compound & space group & method & Fermi-level DOS including spin-orbit effects [per eV per atom] \\
\hline
Pt4Pd2Y2P & I4/mmm & r2SCAN & 0.44 \\